Simulation summary

r2SCAN predicts that Pt₄Ni₃Si (space group I4/mmm, no. 139) has a C_abs/V of a small sphere in water (400–700 nm) of 14 μm²/μm³ and a C_abs/V of a small sphere in water (700–1350 nm) of 3.9 μm²/μm³.

r2SCAN gives MgSc₃O (space group Cm, no. 8) a number of electrons in occupied 3d states per Sc atom of 1.8, a normalized first moment of the occupied Sc 3d projected density of states about E_F of -1.32 eV, a number of electrons in occupied 2p states per O atom of 4.9 and a normalized first moment of the occupied O 2p projected density of states about E_F of -6.24 eV.

r2SCAN gives IrNbSi (space group Pnma, no. 62) a perceptual lightness L* of 79, an a* value of 0.00, a b* value of 2 and a colour coordinate C* (CIELAB) of 2.

r²SCAN+U predicts that UIn₂RbBr₆ (space group R3, no. 146) has a mean atomic volume of 41 Å3/atom.

r²SCAN+U+rVV10 gives Fe₂BiSi₂O₉ (space group P1, no. 1) a 24 component of the elastic stiffness tensor in Voigt notation of -6.7 GPa, a 25 component of the elastic stiffness tensor in Voigt notation of 1.4 GPa, a 26 component of the elastic stiffness tensor in Voigt notation of -4.0 GPa, a 34 component of the elastic stiffness tensor in Voigt notation of -3.3 GPa, a 35 component of the elastic stiffness tensor in Voigt notation of -0.5 GPa and a 36 component of the elastic stiffness tensor in Voigt notation of -0.9 GPa.

r²SCAN+U predicts that V₂HfScO₆ (space group P1, no. 1) has a 11 component of the elastic stiffness tensor in Voigt notation of 309 GPa, a 12 component of the elastic stiffness tensor in Voigt notation of 150 GPa, a 13 component of the elastic stiffness tensor in Voigt notation of 134 GPa, a 22 component of the elastic stiffness tensor in Voigt notation of 300 GPa, a 23 component of the elastic stiffness tensor in Voigt notation of 136 GPa and a 33 component of the elastic stiffness tensor in Voigt notation of 265 GPa.

r²SCAN+rVV10 gives bismuth telluride (space group Pnma, no. 62) a density-of-states mass m_d* for holes of 1.5 m₀, a VB effective density of states at room temperature of 4.5e+19 cm^-3 and a valence-band separation E_v1 − E_v2 of 0.00 eV.

r²SCAN shifted to the HSE06 gap predicts that Nb₂Ti₂La₂Ba₃O₁₅ (space group P3̄m1, no. 164) has an E_onset (direct absorption, α = 1/μm) of 4.20 eV, a calculated onset energy in excess of the band gap E_g of 0.17 eV, an E_onset (direct absorption, α = 10/μm) of 4.60 eV, a coefficient of direct absorption for 589 nm light of 0.00 per μm and a photovoltaic efficiency limit of a 0.5 μm film from direct optical transitions of 0.0 %.